DFT results

We ran HSE06 ΔSCF on r²SCAN+rVV10 geometries on a C atom (in C5H5; bonded to H and 2 C, and to Si of the surface; one of 2 alike) of the adsorbed product of the step MgCp2 → Mg(C5H5)* + C5H5* on bare Si(100) p(2×2) surface with tilted dimers (surface coverage 0.85 nm⁻²) (remark: its lab check passed, but had no case like this; the product may have lower forms; less sure, as electrons probably drifted into a level that the hole pulls down) and found that its C 1s core-level binding energy (CLBE, from the surface's pre-adsorption vacuum level, aligned to one measured peak) is 290.11 eV.

When the complex formed by substitutional tantalum on the zirconium site and substitutional gallium on the zirconium site in monoclinic zirconia [P2₁/c] (charge +1, spin 1/2, about C1 symmetry, nucleus: O with 3 Zr at 2.04 to 2.18 Å, 2.93 Å from the atom with the most spin) is calculated with r²SCAN on HSE06 geometries (remark: a lower, rearranged state exists), the ¹⁷O NQCC is -1.03 MHz and the spin-up minus spin-down electron count in the atom's Voronoi cell is 0.033 electrons.